Calculated properties

crystal	symmetry	system	theory	remark	result
TlAsO4	Cmcm	-	G0W0 with spin-orbit coupling	-	calculated bandgap 2.42 eV
Al2FeSi	P63/mmc, #194	(0001) surface, nonmagnetic calculation	r2SCAN	-	surface formation energy 1.70 J/m2
CoSi3P4	I-42m, #121	-	r2SCAN	-	formation energy per atom -0.20 eV atom⁻¹
V2Cr2AlLiO8	Cmc21, #36	-	r2SCAN+U	the magnetic order is undecided	net spin moment 0.43 μB per atom
La2CdAs2P2	P-1	-	r2SCAN	-	formation energy per atom -1.04 eV atom⁻¹
ordered CoGa0.25Al0.75	Im-3m, #229	-	r2SCAN	-	K0 177 GPa
Mg3Al2Si3O12	Ia-3d	-	r2SCAN+U, scaled to measurement	-	Mn²⁺ luminescence energy from r2SCAN+U 2.13 eV
CuLa3O	Cmcm, #63	-	r2SCAN	-	volume 24.4 Å^3/atom
Ba6RuSn2	Fm-3m	-	r2SCAN+rVV10	-	volume 39.0 Å^3/atom
Pd2Cd5	Ibam	-	r2SCAN	-	volumetric mass density 9.61 g/cm^3; E_hull (compound itself excluded from the hull) 36 meV per atom; atomisation energy per atom 2.20 eV atom⁻¹; DOS(EF) 0.33 per eV per atom
BiSbO2S	P21/m, #11	-	evGW0 from r2SCAN	-	minimum vertical QP gap in eigenvalue-only self-consistent GW with fixed W (evGW0) 2.46 eV
BeCuAgSiTe4	P2, #3	-	HSE06+D3	-	net spin moment 0.00 μB per atom